Crystal & Theory & Remark & Result \\
\hline
TiN(100) [Fm$\bar{3}$m]/WSe$_{2}$(0001) [P6$_{3}$/mmc] interface & r2SCAN+rVV10 & - & shortest film–substrate distance 2.98 Å; interface dipole Δ -1.23 eV \\
Bi(01$\bar{1}$2)/ML SnSe contact & r2SCAN+rVV10 with HSE06 band edges & this method failed a lab check: a barrier's change between two contacts, against spectra & electron injection barrier 0.806 eV; hole injection barrier 0.739 eV \\